First-principles data

At the PET-MAD-S 1.6 (machine-learned potential) level, Hf2GaC (space group R-3m) (remark: without LO-TO splitting) shows a top optical phonon of 595 cm-1.